Calculated properties

RPBE//rev-vdW-DF2 gives P2(a) → 2 P(a) over Ir(211) (remark: not checked against measurements; a pose with a barely broken bond is lower) a reaction energy with each species adsorbed separately of -1.46 eV.